Crystal & Space group & Case & experiment & Method & Remark & Result \\
\hline
OsCoCa$_{2}$Si$_{2}$ & #115 & - & - & DFT (r2SCAN) & - & net spin moment 0.00 μB/atom \\
dicalcium germanate (Ca$_{2}$GeO$_{4}$) & #62 & - & - & r2SCAN (on a learned potential's structures, which DFT didn't relax again where its forces were small, with any size correction from that potential's own relaxations) & - & diffusion barrier of interstitial copper along the most favourable path 0.409 eV \\
IrMn$_{3}$Ge & #198 & - & - & DFT (r2SCAN) & the magnetic order is undecided & net spin moment 0.70 μB/atom \\
GaTi4N3 & P63/mmc & interstitial H & - & DFT (r2SCAN) & - & E$_{bind}$ (single H interstitial) -0.46 eV; relaxation volume Ω$_{rel}$ of an interstitial hydrogen atom 2.9 Å³; change in the cell's net magnetic moment due to a single hydrogen interstitial 0.00 μB \\
L11 CuNi & #166 & - & Cu0.5Ni0.5 (alloy, Fm-3m): Young's modulus = 200 GPa (film, homogeneous annealed foil, (111) texture, in-plane, microtensile test) & DFT (r2SCAN) & - & shear modulus G 81 GPa; elastic modulus 213 GPa \\
Sr$_{16}$Si$_{7}$O$_{32}$N & #1 & - & - & r2SCAN0 & the magnetic order is undecided & largest atom-resolved magnetic moment 0.33 μB; magnetisation μ$_{0M}$ 0.02 T \\
SnRh$_{2}$Na & #194 & spin-restricted & - & DFT (r2SCAN) & - & volumetric mass density 6.17 g/cm3; E$_{coh}$ 3.81 eV/atom; Fermi-level density of states 0.961 per eV per atom \\
AlCu(221) & #221 & - & - & DFT (r2SCAN) & - & surface energy σ 1.02 J/m² \\
CrB-type GaSc(010) & - & - & - & DFT (r2SCAN) & on (010), with the saddle 0.02 eV below the gas & ΔE‡_diss from NH$_{3}$(g) (r²SCAN) 0.00 eV \\
Sn$_{4}$Ca$_{3}$SrO$_{12}$ & #6 & - & - & DFT (r2SCAN) & - & volumetric mass density 5.76 g/cm3; formation energy with respect to competing phases 8 meV/atom; E$_{coh}$ 5.25 eV/atom \\
MgLi$_{4}$Sb$_{2}$ & #166 & - & - & r2SCAN+rVV10 & - & net spin moment 0.00 μB/atom \\
Zn$_{2}$Ti$_{4}$N & #227 & - & - & DFT (r2SCAN) & - & lowest E$_{f}$ (antisite pair) 0.44 eV \\